PbAl2O4 (Ama2), Ga substituting for Al, 1 in 12; r2SCAN+rVV10; substitution energy: 3.1 eV